Computed values

RbK2US4 [P2/m] / HSE06 / theoretical Eg 2.22 eV
Na₂PtS₂ [Cmc2₁, No. 36] / r2SCAN / electron effective mass for density of states calculations 2.0 m0 / NC (300 K) 7.1e+19 cm⁻³ / gap to the next-higher conduction band 0.21 eV / effective mass of a hole (m*h) 1.8 m0 / valence-band density-of-states effective mass 3.8 m0 / hole effective density of states (Nv) at 300 K 1.9e+20 cm⁻³
Nb₂Cr₃Si [P6₃/mmc, No. 194] / r2SCAN / lightness (L*) 82 / a* value 0.00 / b* value 1 / C* (CIELAB color) 1
Hf3Zr3Co4 [Amm2] / r2SCAN / density of states at the Fermi level with spin-orbit coupling 0.88 per eV per atom / SOC-corrected cohesive energy 5.48 eV per atom
Co2P2O7 [P-1] / r2SCAN+U / C45 -6.3 GPa / C46 -6.4 GPa / C56 -13.7 GPa
Sr₂Ga₂F₁₀·H₂O [Cmce, No. 64] / r2SCAN / electron effective mass m* 0.60 m0
Cs₃MnI₅ [I4/mcm, No. 140] / r2SCAN+U+rVV10 / in-plane (ab) hole effective mass 4.0 m0 / effective mass of holes in the c direction 2.8 m0
Sc4Ru2CuSn [R-3m] / r2SCAN / resistivity–mean free path product along the worst axis 16.5 ×10⁻¹⁶ Ω m²